Simulation summary

Task: estimate the r2SCAN meta-GGA result for B19 VPt (Pmma).
Answer: heat of formation -0.68 eV atom⁻¹

Q: What does optB86b-vdW give for Nb3S8W (R3m)?
A: The heat of formation is -1.06 eV atom⁻¹.

Task: estimate the r2SCAN meta-GGA result for Al4Cu3MgSn (I-4m2).
Answer: heat of formation -0.15 eV atom⁻¹

Q: What does r2SCAN+rVV10 give for KAuS2 (P4/mbm)?
A: The heat of formation is -0.69 eV atom⁻¹.

Q: What does r2SCAN+rVV10 give for Na2(NO3)(OH) (P1)?
A: The heat of formation is -1.18 eV atom⁻¹.

Task: estimate the r2SCAN meta-GGA result for ScHfGaGe3 (Amm2).
Answer: heat of formation -0.54 eV atom⁻¹

Q: What does r2SCAN meta-GGA give for Au3Li3MgPd (R-3m)?
A: The heat of formation is -0.54 eV atom⁻¹.

Q: What does r2SCAN meta-GGA give for BaGe12Pd4 (Im-3)?
A: The heat of formation is -0.22 eV atom⁻¹.

Task: estimate the DFT (PBE) result for SSn2Te (Pmc21).
Answer: heat of formation -0.33 eV atom⁻¹

Q: What does r2SCAN meta-GGA give for Cl6HgZn4 (P-4m2)?
A: The heat of formation is -1.05 eV atom⁻¹.

Q: What does HSE06+D3 give for As4Ga3LiMg (P-43m)?
A: The heat of formation is -0.51 eV atom⁻¹.

Q: What does DFT (PBEsol) give for Cd5PtSc3 (P-6)?
A: The heat of formation is -0.51 eV atom⁻¹.

Q: What does HSE06+D3 give for PtS3Sn (Pnma)?
A: The heat of formation is -0.43 eV atom⁻¹.

Q: What does r2SCAN meta-GGA give for BiO4Pa (P4/nmm)?
A: The heat of formation is -2.81 eV atom⁻¹.

Task: estimate the r2SCAN+rVV10 result for Ba2GaS5Sb (Pnma).
Answer: heat of formation -1.53 eV atom⁻¹

Task: estimate the r2SCAN meta-GGA result for MgPtSi (Pnma).
Answer: heat of formation -0.77 eV atom⁻¹

Task: estimate the r2SCAN meta-GGA result for Ag6CaP (Cmcm).
Answer: heat of formation -0.28 eV atom⁻¹

Task: estimate the r2SCAN meta-GGA result for Lu3Th (Pm-3m).
Answer: heat of formation 0.05 eV atom⁻¹

Task: estimate the r2SCAN+rVV10 result for AlNaSe2 (Fdd2).
Answer: heat of formation -1.21 eV atom⁻¹

Task: estimate the r2SCAN+rVV10 result for Na3NbSe4 (I-43m).
Answer: heat of formation -1.13 eV atom⁻¹

Task: estimate the r2SCAN meta-GGA result for SiTcZr (P-62m).
Answer: heat of formation -0.95 eV atom⁻¹

Q: What does r2SCAN meta-GGA give for β-mercuric chromate?
A: The heat of formation is -1.32 eV atom⁻¹.

Q: What does r2SCAN meta-GGA give for CdInLiMg (R-3m)?
A: The heat of formation is -0.15 eV atom⁻¹.

Q: What does r2SCAN meta-GGA give for ScPO4 (Cmcm)?
A: The heat of formation is -3.10 eV atom⁻¹.

When BaTiO3 (P4mm) is measured, the formation enthalpy is -1659.8 kJ/mol, or -3.4405 eV/atom (298 K).
Task: estimate the r2SCAN+rVV10 result for rhombohedral barium titanate.
Answer: heat of formation -3.49 eV atom⁻¹

Task: estimate the HSE06 hybrid DFT result for Ba3PbS4 (Pm-3m).
Answer: heat of formation -1.86 eV atom⁻¹

Q: What does r2SCAN meta-GGA give for Ga3P2Si5 (R-3m) (no spin)?
A: The heat of formation is -0.18 eV atom⁻¹.

Task: estimate the r2SCAN+rVV10 result for AsCdRb (P63/mmc).
Answer: heat of formation -0.51 eV atom⁻¹

Task: estimate the r2SCAN meta-GGA result for O13Rb2W4 (P-3) (no spin).
Answer: heat of formation -2.37 eV atom⁻¹

Task: estimate the r2SCAN+rVV10 result for Mg3NbON3 (Cm).
Answer: heat of formation -1.67 eV atom⁻¹

Q: What does r2SCAN meta-GGA give for CuNb4Si (P4/mcc)?
A: The heat of formation is -0.28 eV atom⁻¹.

Q: What does r2SCAN meta-GGA give for Ru5Sb2Ti4 (P-3m1)?
A: The heat of formation is -0.60 eV atom⁻¹.